InGaZnO4 in R3m, (11-20) surface, 8.3 Å film; DFT (PBEsol); electron affinity χ 4.69 eV
wolframite-type indium tantalate, (010) face, film thickness 11.6 Å; r2SCAN+rVV10; electron affinity χ 3.62 eV
Ga2AlAs2Sb in Pmn21, (100) surface, 6.2 Å film; HSE06@PBE; electron affinity χ 4.61 eV
4H-tin disulfide in #186, sheet, 1L nanosheet; PBE+D3(BJ); electron affinity χ 5.17 eV [experiment: SnS2 (P-3m1): electron affinity = 4.16 eV (single crystal, 300 K, slight surface contamination, possible band bending, XPS and IPES)]
4H-silicon carbide in #186, (10-10) face, slab thickness 8.0 Å, H-passivated; PBE+D3; electron affinity χ 2.29 eV
Ga2AlP3 in P3m1, (11-20) surface, 5.7 Å film; PW91; electron affinity χ 5.12 eV
hydrophilite (calcium chloride), (010) face, film thickness 19.2 Å; DFT (PBEsol); electron affinity χ 2.63 eV
ordered Sn0.25Si0.75 in #31, (100) face, slab thickness 10.1 Å, H-passivated; BLYP; electron affinity χ 3.30 eV